DFT results

| Compound | Theory | Remark | Result |
|---|---|---|---|
| Cu(111) in contact with MoO2(100) | r²SCAN+rVV10 | - | work of separation 1.44 J/m²; work of adhesion (at most twice the metal's surface energy) 1.44 J/m²; contact angle 103 degrees; spacing 1.78 Å |
| Hf2S(0001) (P63/mmc) contact on Cr2O3(0001) (R-3c) | r²SCAN+rVV10 with HSE06 band edges | this method failed a lab check: a barrier's change between two metals on one substrate | electron barrier 0.72 eV; hole barrier 3.83 eV |
| HfSiO4–largely disordered Tl3Ta interface | r2SCAN | a learned potential made the glass; this method failed its lab check | effective work function 4.111 eV |
| InGaP2(001) contacted by YC2 | r²SCAN with HSE06 band edges | this method failed its lab check | electron barrier 0.92 eV; hole barrier 0.81 eV |
| β-Ga2O3(100) contacted by LaPd5 | r2SCAN | - | interface energy -0.38 J/m² |
| ZrO2(110) (P21/c) with a Mg2V2O7(001) (P-1) overlayer | r²SCAN+rVV10 | - | work of separation 1.52 J/m²; shortest distance across 1.96 Å; interface dipole -0.13 eV |
| F-43m AlAs(110) on I-42d CuInS2(110) | r²SCAN+rVV10 | - | work of separation 1.69 J/m²; shortest distance across 2.29 Å; interface dipole 0.01 eV |
| Sc3InN(110) (Pm-3m) contact on CuGaSe2(110) (I-42d) | r²SCAN+rVV10 with HSE06 band edges | this method failed a lab check: a barrier's change between two metals on one substrate | electron barrier 0.57 eV; hole barrier 0.80 eV |
| AlAs(001) contacted by CoSi2 | r2SCAN | - | interface energy 1.64 J/m² |
| VP(10-10) (P63/mmc) contact on Li3Sb(110) (Fm-3m) | r²SCAN+rVV10 with HSE06 band edges | this method failed a lab check: a barrier's change between two metals on one substrate | electron barrier 0.19 eV; hole barrier 0.84 eV |
| Si(100) (Fd-3m) with a GeO2(100) (P42/mnm) overlayer | r²SCAN+rVV10 | - | shortest distance across 1.68 Å; interface dipole 1.07 eV |
| SrTa2O6(101) (Pnma)/LiI(111) (Fm-3m) heterointerface | r²SCAN+rVV10 with HSE06 band edges | - | valence offset (film less substrate) -2.39 eV; conduction offset (film less substrate) -2.55 eV |